Calculated properties

When La$_2$CoTi$_3$O$_{10}$ (I$\bar{4}$m2) is calculated with hybrid DFT (HSE06), the calculated VBM–CBM gap is 3.22 eV.